Within DLPNO-CCSD(T)/CBS//B3LYP-D4 plus ωB97M-V/SMD solvation, SiH(SiH3)2-H + HF (Si-H cleavage in water, Si cluster model) (no further explicit waters, etchant at 1 mol/L, direct path with no adduct) (remark: this method missed its lab check) is found to have a Gibbs free energy of association of the separated reactants into the reactant complex at 25 °C of 20.0 kJ mol⁻¹, a free energy change at 25 °C from the separate reactants to the transition state for Si-F bond making, Si-H bond breaking and H transfer of 183.0 kJ mol⁻¹ and a product-complex free energy at 25 °C, referenced to the free reactants of -58.3 kJ mol⁻¹.
The lithium-zinc pair (Li_Ga–Zn_Ga) in wurtzite GaN (net spin 1 μB at charge 0 and 2 μB at charge -1, in a metastable form at charge -1) was studied in HSE06 (remark: from an extrapolated curve; such barriers missed their lab check, and real ones can be far lower), where its E_b (Marcus), electron capture, q = 0 equals 0.09 eV, its classical barrier for hole capture at charge state -1 (configuration-coordinate diagram) equals 1.32 eV and its E_b (Marcus), hole capture, q = -1 equals 0.83 eV.
Within r2SCAN molecular dynamics, one impact of a neutral 25 eV Ar atom on rearranged form of bare β-Si3N4(0001) (incident along the normal, aimed at a point 0.1 Å from the middle of the widest gap between the top atoms, on a line that passes 0.24 Å from N 1.7 Å below the top and 1.54 Å from Si 1.9 Å below the top, slab at 0 K, depths below the host's highest atom, negative above it) (remark: one trajectory, not a mean) is found to have a projectile depth after 1.2 fs of -1.67 Å, a projectile depth after 7.1 fs of -1.02 Å, a projectile depth after 13.1 fs of -0.37 Å, a projectile depth after 20 fs of 0.26 Å, a projectile depth after 21.6 fs of 0.38 Å and a projectile depth after 34.4 fs of 0.88 Å.
Within transition-state theory on HSE06-D3(BJ)//r2SCAN+rVV10 with a ωB97M-V cluster correction, the reaction B-O-H* + Ti(OMe)4 → B-O-Ti(OMe)3* + MeOH (next cycle's ligand exchange; following O-H* + BCl3 → O-BCl2* + HCl and then O-BCl2* + H2O → O-BCl(OH)* + HCl and then O-BCl(OH)* + H2O → O-B(OH)2* + HCl; the grafted B is bonded to one O of the surface) on α-cristobalite SiO2(101) with a single-silanol surface concentration of 4.9 × 10¹⁴ cm⁻² (1.63 nm² cell) (remark: r2SCAN+rVV10 missed its lab check on barriers; the products lie above the transition state) is found to have a log10 of the rate constant (s⁻¹) for reaction from the adsorbed state at 100 °C of 5.3, a log10 of the rate constant (s⁻¹) for reaction from the adsorbed state at 200 °C of 6.8, a log10 of the rate constant (s⁻¹) for reaction from the adsorbed state at 300 °C of 7.8 and a log10 of the rate constant (s⁻¹) for reaction from the adsorbed state at 400 °C of 8.5.
Within optB88-vdW//rev-vdW-DF2, D0₂₃-ZrAl3(110) (Al-terminated) with an adlayer of Br atoms (1.47 nm² cell) (remark: not checked against measurements) is found to have an adlayer formation energy per adsorbate at 9.5/nm², with gas-phase Br2 as the reference state of -1.77 eV and an adlayer formation energy per adsorbate at 10.2/nm², with gas-phase Br2 as the reference state of -1.70 eV.
a Pca2_1 HfO2 (111) slab in vacuum (5 cation layers) (polar axis c, with 3 HCl taken up on each face per 45 Å² cell) was studied in one-shot HSE06 on r2SCAN+rVV10 orbitals and geometries (remark: not checked against measurements; sensitive to the arrangement of H), where its ionization energy shift with respect to the bare film (referenced to the bulk band edge, average of both faces) equals 0.65 eV.
A surface Ni atom (bonded to 6 Si, and to Ti of the adsorbate; 1.4 Å below the adsorbate-free surface's top heavy atom) beside intact adsorbed Ti(OMe)4 on clean NiSi(010) surface (indexed in Pnma with b as the shortest axis) (coverage 0.89 per nm²) was studied in RPBE ΔSCF on r2SCAN+rVV10 geometries (remark: its lab check passed, but had no case like this; the thin slab distorts; the surface is metastable, as it has a lower form; partly dissociated, with a bond stretched by over 18%; its calibration, in a metal, may not carry over), where its Ni 2p3/2 binding energy (referenced to the Fermi level, calibrated to one measured line) equals 853.44 eV.
Within rev-vdW-DF2//r2SCAN+rVV10, the reaction O-SiMe3* + [AlMe2(OiPr)]2 → O-Al2Me3(OiPr)2* + SiMe4 (inhibitor's displacement; following O-H* + SiMe3(NMe2) → O-SiMe3* + HNMe2; the grafted Si is bonded to one O of the surface) on OH-terminated α-Al2O3(0001) with a bridging-OH coverage of 15.3 per nm² (1.37 nm² cell) (remark: not checked against measurements) is found to have a ΔE_ads before reaction (negative if bound) of -0.90 eV, a reaction energy from separated reactants to separated products of -0.85 eV, an energy of reaction from isolated reactants to isolated products, at the best site identified of -1.26 eV, a product-complex energy relative to the separated reactants (products adsorbed, not yet desorbed) of -1.29 eV and a desorption energy of the gaseous product of 0.44 eV.
Within r²SCAN, a tungsten-for-silicon substitution (W_Si) in 3C-CSi (net spin 1 μB at charge +1 and 2 μB at charge 0) (remark: such values missed their lab check) is found to have a PL FWHM (0 K, hole capture, initial charge 0) of 0.38 eV.
B on Al's site next to Mg on Al's site in wurtzite AlN [P63mc] (charge +1, spin 1, about Cs symmetry, nucleus: Al with 4 N at 1.87 to 1.92 Å, 1.92 Å from the atom with the most spin) was studied in DD-PBE0 on HSE06 geometries (remark: the isotropic part lacks core polarization), where its ²⁷Al isotropic hyperfine coupling constant equals -12.1 MHz and its ²⁷Al anisotropic hyperfine constant b (A∥ = a + 2b) equals 0.61 MHz.
A vanadium-for-zinc substitution in zincite (OZn) (charge +1, spin 1, about C3v symmetry, nucleus: V with 4 O at 1.91 to 1.92 Å, part of the defect and with the most spin) was studied in r2SCAN on HSE06 geometries (remark: not checked against measurements), where its ⁵¹V quadrupolar coupling constant equals -0.10 MHz.
C(100)-(2×1):H diamond, one H per dimer atom, loaded with 1.0 adsorbed HCl per nm² (1.01 nm² cell) was studied in RPBE//r2SCAN+rVV10 (remark: a rebuilt layer, which a real surface needn't reach; r2SCAN+rVV10 missed its lab check on level shifts), where its vacuum potential energy step change from the unmodified surface, relative to the deep-slab potential equals 0.35 eV.
CH2CH2OH adsorbed on Mo(110) precovered with 1.1 PhMe per nm² (1.75 nm² cell) was studied in r2SCAN+rVV10//rev-vdW-DF2 (remark: the same calculation in rev-vdW-DF2 missed its lab check on clean surfaces), where its ΔE_f (vs. CH4(g), H2O(g), H2(g)) equals 1.07 eV.
An O atom (bonded to 4 In; 3.54 Å from the defect) at an O vacancy holding one H (charge -1; as H on metal; the missing O was bonded to 2 In and 2 Zn; nearest metals In at 1.6 Å, In at 2.0 Å, Zn at 2.1 Å, Zn at 3.2 Å and Zn at 3.5 Å) in In-Ga-Zn oxide (amorphous, 5:1:3 metal atomic ratio) was studied in r²SCAN (remark: such values missed their lab check; a learned potential made the glass; metals trap two of the electrons, and in HSE06 such forms are almost never as stable as charge +1; the sign means little, as η is near 1), where its ¹⁷O quadrupole coupling C_Q (eQV_zz/h) equals -2.61 MHz and its η_Q equals 0.95.
Within r²SCAN, a boron-on-nitrogen antisite defect (B_N) in BN [F-43m, no. 216] (net spin 0 μB at charge +4 and 1 μB at charge +3) (remark: one charge is never the lowest (negative U); an unsure charge correction; this method missed its lab check) is found to have a charge-state transition level (+4/+3) referenced to the VBM of 0.06 eV and a charge-state transition level (+4/+3) under the CBM of 4.94 eV.
Within HSE06, the aluminum-titanium pair (Al_Si–Ti_Hf) in HfO4Si [I41/amd, no. 141] (charge +2, spin 3/2, about C1 symmetry, nucleus: O with 1 Si at 1.63 Å, 1 Hf at 2.27 Å and 1 Ti at 2.30 Å, 4.04 Å from the atom with the most spin) is found to have a N_p↑ − N_p↓ in the atom's PAW sphere of 0.301 electrons.
Within PBEsol on HSE06 geometries, the lithium-sulfur pair (Li_Ga–S_O) in β-Ga2O3 (charge +1, spin 1/2, on the Ga site with 4 O at a mean 1.84 Å and the O site with 3 Ga at a mean 1.91 Å, about C1 symmetry, nucleus: Ga with 5 O at 1.93 to 2.07 Å and 1 S at 2.38 Å, 2.38 Å from the atom with the most spin) (remark: this charge is never the stable one) is found to have a local spin population from Voronoi analysis of -0.001 electrons.
A gold-for-zirconium substitution (Au_Zr) in monoclinic O2Zr (net spin 1 μB at charge 0 and 0 μB at charge -1) was studied in DD-r2SCAN (remark: one charge is never the lowest (negative U)), where its configuration coordinate displacement ΔQ for the 0/-1 transition equals 2.78 amu^½ Å and its largest atomic displacement between the 0 and -1 charge states equals 0.20 Å.
Within r2SCAN+rVV10, vacancy-compensated Gd-doped Pca2₁ Hf0.5Zr0.5O2, Gd on 12.5% of cation sites and vacancies on 3.12% of O sites (clamped to the polar phase's (001) plane at -2% biaxial strain, in its own lowest orientation, one quasi-random Hf14Zr14Gd4O62 cell) is found to have an effective coordination number of oxygen of 3.3 and an average bond length l_av of O of 2.140 Å.
ligand substitution in aqueous medium ([Nb(SO4)(OH)3(H2O)2] + H⁺ + HSO4⁻ ⇄ [NbO(HSO4)(SO4)(H2O)3] + H2O) (ligand, in any protonation state: sulfate) was studied in ωB97M-V/SMD//B3LYP-D4 with 12 explicit outer waters (remark: not checked against measurements, and ωB97M-V/SMD's mean absolute error on binding constants is 2.5 log units), where its decimal logarithm of the equilibrium constant K at 25 °C equals -4.4 and its standard Gibbs free energy change for the reaction at 25 °C equals 25.3 kJ mol⁻¹.
Within RPBE on rescaled rev-vdW-DF2 geometries, Si/Ti-terminated Ti5Si3(0001) with F in a subsurface interstitial position (2.1 F atoms/nm², most stable site 2.15 to 4.3 Å deep) (remark: the same calculation in rev-vdW-DF2 missed its lab check on pure metals; reference state: not fully relaxed) is found to have an energy relative to the F adatom of 1.44 eV.
Within r²SCAN, a Zn atom (bonded to 4 O; 1.93 Å from the defect) at an O vacancy (charge +2; the missing O was bonded to 1 In and 3 Zn; nearest metals Zn at 1.7 Å, Zn at 1.9 Å, Zn at 2.5 Å, In at 2.7 Å and Zn at 3.3 Å) in a-InZnO (In:Zn = 1:5) (remark: such values missed their lab check; a learned potential made the glass; includes a lasting rearrangement of the glass) is found to have a zinc-67 quadrupolar coupling C_Q of 18.0 MHz and a η_Q of 0.77.
Within optB88-vdW//rev-vdW-DF2, the reaction SiH3CH3* → CH3* + SiH3* on Si-terminated PtSi(011) (axes b < a < c) precovered with 4.4 PF3 per nm² (1.58 nm² cell) (remark: the same calculation in rev-vdW-DF2 missed its lab check on clean surfaces' barriers; counts from the reactant's rearranged layer; the search may have missed a lower arrangement of the layer) is found to have an energy of the activated complex relative to the reactant in the gas phase of 0.88 eV and a coverage-induced shift of the transition-state energy from its clean-surface value, both relative to the gas phase of -0.06 eV.
An In atom (bonded to 6 O at 2.06 to 2.38 Å) in amorphous In-Ga oxide (In:Ga = 1:2) (defect-free, quenched sample 6) was studied in LAK on r2SCAN geometries (remark: such values missed their lab check, which had only other elements; a learned potential made the glass), where its ¹¹⁵In quadrupole coupling C_Q (eQV_zz/h) equals -314 MHz.
an isolated slab with 6 metal-atom layers built from bulk P21/c Hf0.5Zr0.5O2 in the (-111) orientation (Hf and Zr in alternate planes, bare, doped with 2 Lu for Hf and 1 O vacancy per 44 Å² cell, dopants in the middle layers) was studied in r2SCAN+rVV10 (remark: not checked against measurements; the k-mesh can miss a band edge; 4f levels left out), where its ionization potential (IP) at the face with the higher vacuum level equals 6.83 eV, its ionization potential (IP) at the face with the lower vacuum level equals 6.80 eV, its χ (face with higher E_vac) equals 3.16 eV, its electron affinity (EA) on the lower-vacuum-level side equals 3.13 eV and its calculated bandgap energy (counting any surface states) equals 3.67 eV.
Within HSE06, the beryllium-vacancy pair (Be_B–Va_B) in c-AsB (in its lowest form at each charge) (remark: the spin is unsure; not checked against measurements) is found to have a V_rel (q = -1, E_F = VBM) of 2.1 Å³, a relaxation volume at charge -1, Fermi level at the bottom of the conduction band of 3.2 Å³, a minimum dE_f/dε over defect orientations for biaxial tensile strain in the (001) plane, q = -1, E_F at the VBM of -119 meV/%, a maximum dE_f/dε over defect orientations for biaxial tensile strain in the (001) plane, q = -1, E_F at the VBM of 150 meV/%, a lowest slope of formation energy vs. tensile strain among defect orientations, uniaxial stress along [110], charge -1, Fermi level at the valence band maximum of -63 meV/% and a formation energy change per unit tensile strain under [110] uniaxial stress, highest value over orientations, q = -1, E_F at the valence band maximum of 154 meV/%.
perovskite CaTiO3 with 2 Na for Ca and 2 Nb for Ti in 8 formula units (one quasi-random cell, stress-free, space group P1) was studied in DD-PBE0 on r2SCAN+rVV10 geometries (remark: not checked against measurements), where its calculated bandgap energy equals 3.94 eV.
the gas-phase abstraction Si(CH3)3(N(CH3)2) + O → Si(CH2)(CH3)2(N(CH3)2) + OH was studied in transition-state theory with Eckart tunneling on PW6B95-D3(BJ)//ωB97X-D3(BJ), where its log10(k_∞/cm³ molecule⁻¹ s⁻¹) at 100 °C equals -12.7, its log10(k_∞/cm³ molecule⁻¹ s⁻¹) at 200 °C equals -12.6, its log10(k_∞/cm³ molecule⁻¹ s⁻¹) at 300 °C equals -12.5 and its log10(k_∞/cm³ molecule⁻¹ s⁻¹) at 400 °C equals -12.4.
Within r2SCAN-D4/SMD//B3LYP-D4, the reaction H2O2 + Hf(OH)(OSiH3)3 → Hf(OH)(OOH)(OSiH3)2 + SiH3(OH) in aqueous solution (undissociated molecules at 1 mol/L in pure water, no explicit solvent) (remark: checked against only a few measurements) is found to have a Δ_rG(25 °C) of 6.6 kJ mol⁻¹.
O_i near the SiO2/4H-SiC(1-100) interface (0.1 Å into the amorphous SiO2 from interface 2, bonded to 3 Si at charge +2, bonded to 2 Si at charge -2) was studied in r²SCAN (remark: one site in one model; includes a wider rearrangement of the stack; the defect moves or rebonds away from this site; the same calculation in HSE06 missed its lab check), where its (+1/0) charge transition level above the VBM of 4H-SiC equals 0.97 eV.
cyclo[C(CHO)CHCHCHCH]_ad + O_ad → cyclo[C(CO)CHCHCHCH]_ad + OH_ad on the (111) surface of Pt was studied in r2SCAN+rVV10//rev-vdW-DF2 (remark: the same calculation in rev-vdW-DF2 missed its lab check), where its activation energy relative to the separately adsorbed reactants equals 1.43 eV.
Within RPBE//rev-vdW-DF2, Si2Cl6 adsorbed on Co/Si-terminated CoSi(100) precovered with 2.6 CH2CHCH2 per nm² (1.17 nm² cell) (remark: the same calculation in rev-vdW-DF2 missed its lab check on clean surfaces; it may split as it lands; an adsorbed state may be short-lived) is found to have an adsorption energy relative to that on the clean surface (positive = destabilized) of 0.71 eV.